First-principles data

When tetragonal LiTi2WIn2 (P4/mmm) is calculated with r2SCAN (remark: the magnetic order is undecided), the largest local moment is 0.12 Bohr magnetons, the saturation magnetic polarisation Js is 0.03 T, the absolute DOS spin polarization at EF is 9 % and the energy of the lowest non-ferromagnetic order relative to the ferromagnetic state is 0.8 meV per magnetic atom. We ran r²SCAN+rVV10 on OsO2F (Imma) (remark: the magnetic order is undecided) and found that its largest local moment is 0.08 Bohr magnetons, its saturation magnetic polarisation Js is 0.05 T, its absolute DOS spin polarization at EF is 16 % and its energy of the lowest non-ferromagnetic order relative to the ferromagnetic state is 0.0 meV per magnetic atom. When GdReH9 (P-6m2) is calculated with r2SCAN, the largest local moment is 6.98 Bohr magnetons, the saturation magnetic polarisation Js is 0.00 T, the absolute DOS spin polarization at EF is 0.0 % and the energy of the lowest non-ferromagnetic order relative to the ferromagnetic state is -5 meV per magnetic atom. We ran r2SCAN on hexagonal Li4Ti11B6O12 (P-62m) (remark: the magnetic order is undecided) and found that its largest local moment is 0.13 Bohr magnetons, its saturation magnetic polarisation Js is 0.01 T, its absolute DOS spin polarization at EF is 55 % and its energy of the lowest non-ferromagnetic order relative to the ferromagnetic state is 1 meV per magnetic atom.